When [In(C2H6O7P2)(OH)(H2O)3] dissolved in water (octahedral, singlet, ligand bound by 2 phosphoryl O, protonated at alcohol O and phosphoryl O ×2; ligand, in any protonation state: 1-hydroxyethane-1,1-diphosphonate) is calculated with B3LYP-D4/C-PCM with no outer waters, the shortest bond length from In to the ligand's phosphoryl O is 2.176 Å, the longest bond length from In to the ligand's phosphoryl O is 2.183 Å, the d(In–OH) is 2.095 angstrom, the min. In–water bond length is 2.233 angstrom and the longest In–water bond distance is 2.245 angstrom.

We ran B3LYP-D4/C-PCM with no outer waters on the aqueous species In(C2H6O7P2)(H2O)4⁺ (octahedral, singlet, ligand bound by 2 phosphoryl O, protonated at alcohol O and phosphoryl O ×2; ligand, in any protonation state: 1-hydroxyethane-1,1-diphosphonate) and found that its shortest bond length from In to the ligand's phosphoryl O is 2.158 Å, its longest bond length from In to the ligand's phosphoryl O is 2.163 Å, its min. In–water bond length is 2.206 angstrom and its longest In–water bond distance is 2.211 angstrom.